First-principles data

Compound  Functional  Remark  Result
Imma BaAg2(011) on Cmcm CaTi2O4(021)  r²SCAN+rVV10  -  interface separation energy 1.68 J m⁻²; shortest film–substrate distance 2.56 Å; ΔΦ (film relative to the substrate) -1.61 eV
Fd-3m Ca2Ta2O7(110) on P-3m1 Ba3MgNb2O9(11-20)  r²SCAN+rVV10  -  interface separation energy 1.33 J m⁻²; shortest film–substrate distance 1.88 Å; dipole-induced potential shift at the interface 0.229 eV
P6/mmm TaB2(0001) on P63/mmc ZrNi3(0001)  r²SCAN+rVV10  -  interface separation energy 4.91 J m⁻²; shortest film–substrate distance 2.42 Å; ΔΦ (film relative to the substrate) 0.220 eV
P42/mnm NiF2(101) on P63/mmc BaNiO3(10-10)  r²SCAN+rVV10  -  interface separation energy 0.802 J m⁻²; shortest film–substrate distance 2.13 Å; dipole-induced potential shift at the interface 2.21 eV
Pm-3m FeNi3(100) on I4/mmm Ca4Bi2O(001)  r²SCAN+rVV10  this method failed a lab check: work of separation  interface separation energy 1.75 J m⁻²
trigonal TiSe2(0001) on a hexagonal NaO(0001) substrate  r²SCAN+rVV10  this method failed a lab check: work of separation  interface separation energy 0.508 J m⁻²
P-62m Pd2Si(10-10) on P63/mmc SrCuAs(10-10)  r²SCAN+rVV10  this method failed a lab check: work of separation  interface separation energy 1.87 J m⁻²
Ibam Ba2ZnAs2(010) on Fm-3m NaCl(110)  r²SCAN+rVV10  -  interface separation energy 0.464 J m⁻²; shortest film–substrate distance 2.86 Å; dipole-induced potential shift at the interface -0.569 eV
tetragonal Mn2Au(001) on a cubic SrO(100) substrate  r²SCAN+rVV10  this method failed a lab check: work of separation  interface separation energy 0.792 J m⁻²
CoAl(110)/ζ-Fe2N-structured W2C(111)  r²SCAN+rVV10  -  work of interfacial separation per unit area 3.48 J m⁻²; interfacial work of adhesion (bounded above by 2γ of the metal) 3.48 J m⁻²; Young's contact angle 72.5 °; interlayer distance at the interface 1.76 Å
monoclinic Nb2Se(001) on a sillenite-type Bi12GeO20(110) substrate  r²SCAN+rVV10  this method failed a lab check: work of separation  interface separation energy 0.995 J m⁻²
cubic CdF2(111) on a hexagonal MgTe(10-10) substrate  r²SCAN+rVV10  -  interface separation energy 0.867 J m⁻²; shortest film–substrate distance 1.83 Å; dipole-induced potential shift at the interface -0.528 eV
F-43m ZnTe(110) on Fm-3m KCl(100)  r²SCAN+rVV10  -  interface separation energy 0.165 J m⁻²; shortest film–substrate distance 2.47 Å; dipole-induced potential shift at the interface 1.18 eV
cubic ZnSe(110) on an orthorhombic Bi2S3(100) substrate  r²SCAN+rVV10  -  interface separation energy 0.374 J m⁻²; shortest film–substrate distance 2.49 Å; dipole-induced potential shift at the interface 0.661 eV
tetragonal AgInSe2(110) on a trigonal SiO2(01-11) substrate, lattice match 2  r²SCAN+rVV10  -  interface separation energy 0.314 J m⁻²; shortest film–substrate distance 2.01 Å; dipole-induced potential shift at the interface -0.0956 eV
hexagonal BN(0001) on a tetragonal InGaSb2(100) [zincblende (110)] substrate  r²SCAN+rVV10  -  interface separation energy 0.232 J m⁻²; shortest film–substrate distance 3.68 Å; dipole-induced potential shift at the interface -0.180 eV
cubic Tl2PtCl6(110) on a tetragonal SnO2(110) substrate  r²SCAN+rVV10  -  interface separation energy 0.385 J m⁻²; shortest film–substrate distance 2.44 Å; dipole-induced potential shift at the interface 0.143 eV
cubic AuZn(110) on a cubic PdCu3(110) substrate, lattice match 3  r²SCAN+rVV10  -  interface separation energy 2.87 J m⁻²; shortest film–substrate distance 2.46 Å; ΔΦ (film relative to the substrate) 0.545 eV
Fm-3m Pd(100) on Pm-3m LaAlO3(110), fit 3  r²SCAN+rVV10  this method failed a lab check: work of separation  interface separation energy 1.50 J m⁻²
Pt3Sn(111)/Al2O3(11−20) (corundum type)  r²SCAN+rVV10  this method failed a lab check: a work of adhesion's change between two substrates  work of interfacial separation per unit area 0.850 J m⁻²; interfacial work of adhesion (bounded above by 2γ of the metal) 0.851 J m⁻²; Young's contact angle 120 °
P42/ncm AuI(001) on F-43m AlSb(110), fit 2  r²SCAN+rVV10  -  interface separation energy 0.210 J m⁻²; shortest film–substrate distance 3.88 Å; dipole-induced potential shift at the interface -0.207 eV
Fm-3m ZrO2(111) on P-6m2 InSe(0001)  r²SCAN+rVV10  -  interface separation energy 0.262 J m⁻²; shortest film–substrate distance 3.22 Å; dipole-induced potential shift at the interface 0.00834 eV
Fm-3m ZrN(100) on F-43m InP(110)  r²SCAN+rVV10  this method failed a lab check: work of separation  interface separation energy 1.26 J m⁻²
anti-K2NiF4-type Ca4Bi2O(001) on a tetragonal FeF2(001) substrate  r²SCAN+rVV10  -  interface separation energy 1.69 J m⁻²; shortest film–substrate distance 2.27 Å; dipole-induced potential shift at the interface 0.318 eV
rhombohedral IrF3(10-11) on a tetragonal SnO2(100) substrate  r²SCAN+rVV10  -  interface separation energy 0.631 J m⁻²; shortest film–substrate distance 1.89 Å; dipole-induced potential shift at the interface 0.541 eV
P-31m CaSb2O6(11-20) on R-3c Al2O3(01-12)  r²SCAN+rVV10  -  interface separation energy 1.79 J m⁻²; shortest film–substrate distance 1.82 Å; dipole-induced potential shift at the interface -0.121 eV
hexagonal Co(10-10) on a trigonal La2O2S(01-11) substrate  r²SCAN+rVV10  this method failed a lab check: work of separation  interface separation energy 1.36 J m⁻²
Fm-3m NiO(100) on Fdd2 Sr3P4(110)  r²SCAN+rVV10  -  interface separation energy 0.899 J m⁻²; shortest film–substrate distance 2.42 Å; dipole-induced potential shift at the interface 0.535 eV
tetragonal NbO2(101) on a hexagonal CdS(11-20) substrate  r²SCAN+rVV10  -  interface separation energy 0.664 J m⁻²; shortest film–substrate distance 2.24 Å; dipole-induced potential shift at the interface -0.217 eV
W(110) on TaN(10−11) (ε-TaN structure)  r²SCAN+rVV10  -  work of interfacial separation per unit area 4.20 J m⁻²; interfacial work of adhesion (bounded above by 2γ of the metal) 4.20 J m⁻²; Young's contact angle 85.8 °; interlayer distance at the interface 1.48 Å
L12 Ni3Si(111) on a cubic LaPd3(110) substrate, lattice match 3  r²SCAN+rVV10  -  interface separation energy 3.24 J m⁻²; shortest film–substrate distance 2.35 Å; ΔΦ (film relative to the substrate) 1.01 eV
orthorhombic AlInN2(100) [wurtzite (11-20)] on an orthorhombic Mg2SiO4(101) substrate  r²SCAN+rVV10  -  interface separation energy 1.76 J m⁻²; shortest film–substrate distance 2.00 Å; dipole-induced potential shift at the interface 0.813 eV